PBEsol predicts that the InGa$_{3}$P$_{3}$As (11$\bar{2}$0) surface (R3m) (9.9 Å film) has an ionization potential of 5.14 eV.

PBEsol gives the ZrSSe (010) surface (Pnma) (3.8 Å film) an ionization potential of 5.97 eV.

PBEsol predicts that the Cd$_{3}$Zn$_{2}$SeTe$_{4}$ (11$\bar{2}$0) surface (R3m) (6.6 Å film) has an ionization potential of 5.30 eV.

r²SCAN predicts that the (11-20) surface of SrAuBi (P63mc) (4.8 Å film) has an ionization potential of 3.87 eV.

PBEsol+D3(BJ) gives the (110) surface plane of MgSnBi₂ (I4̄2d) (film 11.9 angstroms in thickness) an ionization potential of 4.33 eV.

r²SCAN+rVV10 gives the GaB$_{3}$N$_{3}$P (11$\bar{2}$0) surface (P3m1) (4.3 Å film) an ionization potential of 5.23 eV.

sX-LDA predicts that the SrCaTe$_{4}$ (100) surface (P4/nbm) (10.3 Å film) has an ionization potential of 5.30 eV.

rVV10 predicts that an ultrathin sheet of PtTeCl$_{2}$ (P$\bar{1}$) (2 layers) has an ionization potential of 7.06 eV.

r²SCAN+D3(BJ) predicts that an ultrathin sheet of Al$_{2}$Si$_{2}$P$_{3}$Br$_{3}$ (P31m) (1 layer) (remark: doubtful) has an ionization potential of 6.37 eV.

HSE06 predicts that the Fr$_{2}$Na$_{3}$Br$_{5}$ (100) surface (C2/m) (13.2 Å film) has an ionization potential of 6.22 eV.

r²SCAN predicts that the FrNa$_{2}$AsS$_{4}$ (100) surface (I$\bar{4}$2m) (10.8 Å film) has an ionization potential of 5.68 eV.

r²SCAN+rVV10 predicts that the alpha-plumbic oxide (010) surface (Pbcn) (5.9 Å film) has an ionization potential of 7.72 eV.

HISS+SOC predicts that the MgZn$_{3}$Se$_{3}$Te (11$\bar{2}$0) surface (R3m) (6.2 Å film) has an ionization potential of 6.28 eV.

PBEsol gives the CsCrVCl$_{6}$ (11$\bar{2}$0) surface (P312) (12.4 Å film) an ionization potential of 4.82 eV.

LDA gives the RbHgF$_{2}$Br (110) surface (P2$_{1}$/m) (11.7 Å film) an ionization potential of 6.64 eV.

N12 gives the Na$_{2}$TiTeO$_{6}$ (11$\bar{2}$0) surface (R$\bar{3}$) (10.8 Å film) an ionization potential of 6.52 eV.